Computed values

Q: What does transition-state theory on r2SCAN+rVV10 give for octylphosphonic acid adsorbed on amorphous HfO2 with 6.7 OH per 100 Å² of surface (2.39 nm² of surface per supercell) (remark: not checked against measurements; one patch of a glass that a learned potential made)?
A: The Arrhenius activation energy for molecular desorption (250 °C) is 2.36 eV, the log10 of the pre-exponential for desorption of the adsorbed molecule without reaction, in s⁻¹, at 250 °C is 22.2, the lg(k_des/s⁻¹), molecular desorption, T = 150 °C is -5.9, the lg(k_des/s⁻¹), molecular desorption, T = 250 °C is -0.5, the lg(k_des/s⁻¹), molecular desorption, T = 350 °C is 3.1 and the lg(k_des/s⁻¹), molecular desorption, T = 450 °C is 5.7.

Q: What does transition-state theory on r2SCAN+rVV10 give for the reaction Ru(tmm)(CO)3 → Ru(tmm)(CO)2* + CO* (Ru(tmm)(CO)3 = tricarbonyl(trimethylenemethane)ruthenium) at a full inhibitor layer of diethyl disulfide (bound by Et2S2 → 2 C2H5S*; 2.8 per nm²) on clean (100)-oriented TiN surface (1.78 nm² slab cell, gas phase at 10 Pa) (remark: not checked against measurements; with estimated vibrations)?
A: The log10(k_rev/s⁻¹) at 250 °C is -0.7.